Computed values

## Ba<sub>5</sub>AgIn<sub>4</sub> intermetallic (P4/mmm, no. 123)
r2SCAN results
ε<sub>2</sub>^inter(0.5 eV): 54
ε<sub>2</sub>^inter(0.75 eV): 35
ε<sub>2</sub>^inter(1 eV): 25
ε<sub>2</sub>^inter(1.25 eV): 17
ε<sub>2</sub>^inter(1.5 eV): 17
ε<sub>2</sub>^inter(2 eV): 13

## TiFeIr<sub>4</sub>Zn<sub>2</sub> intermetallic (P4/mmm, no. 123)
r2SCAN results
ε<sub>2</sub>^inter(0.5 eV): 22
ε<sub>2</sub>^inter(0.75 eV): 17
ε<sub>2</sub>^inter(1 eV): 15
ε<sub>2</sub>^inter(1.25 eV): 18
ε<sub>2</sub>^inter(1.5 eV): 29
ε<sub>2</sub>^inter(2 eV): 31

## Ba3Pd4Ge4 (Immm)
r2SCAN results
ε<sub>2</sub>^inter(0.5 eV): 37
ε<sub>2</sub>^inter(0.75 eV): 26
ε<sub>2</sub>^inter(1 eV): 37
ε<sub>2</sub>^inter(1.25 eV): 28
ε<sub>2</sub>^inter(1.5 eV): 18
ε<sub>2</sub>^inter(2 eV): 8.7

## Sr<sub>2</sub>Ag<sub>3</sub>In<sub>6</sub> intermetallic (P-62m, no. 189)
r2SCAN results
ε<sub>2</sub>^inter(3 eV): 13
ε<sub>2</sub>^inter(5 eV): 3.0